Simulation summary

r2SCAN gives an O atom (bonded to 2 Ga and 1 Zn; 3.34 Å from the defect) at interstitial H (charge -1; as H on metal; nearest metals Zn at 1.6 Å, Zn at 1.7 Å, Ga at 3.7 Å, In at 3.8 Å and Zn at 3.9 Å) in amorphous InGaZnO4 with a low mass density of 4.75 g cm⁻³ (remark: not checked against measurements; a learned potential made the glass; usually not the lowest form at this charge; includes a lasting rearrangement of the glass; without the cell's charged background, about 0.2 eV higher per unit of positive charge; with the core hole its sign may differ) an initial-state O 1s core-level shift (CLS) from the mean O binding energy in the defect-free film of 0.27 eV and an initial-state contribution to the O 1s binding energy shift, referenced to the same atom with no defect present of 0.33 eV.